Computed values

Calculations on triclinic ordered Sn₀.₅Ge₀.₂₅Si₀.₂₅O₂ in P1̄, triclinic with DFT (PBEsol) yield an average distance from Sn to its 6 nearest neighbors of 2.052 angstrom.